1. intermetallic HoScGa in Pnma: r2SCAN Fermi velocity 2.67 10⁵ m/s
2. intermetallic UNi3 in P6_3/mmc: r2SCAN Fermi velocity 1.52 10⁵ m/s
3. intermetallic Ti3In in Pm-3n: r2SCAN Fermi velocity 1.53 10⁵ m/s
4. La2Rh3Ga9 in Cmcm: r2SCAN Fermi velocity 4.18 10⁵ m/s
5. intermetallic PaOs2 in Fd-3m: r2SCAN Fermi velocity 2.24 10⁵ m/s
6. intermetallic Pr5OsTl2 in Pbam: r2SCAN Fermi velocity 2.83 10⁵ m/s
7. lutetium palladium antimonide (Lu3Pd8Sb4) in Fm-3m: r2SCAN Fermi velocity 3.00 10⁵ m/s
8. intermetallic PaRhSn in P-62m: r2SCAN Fermi velocity 1.87 10⁵ m/s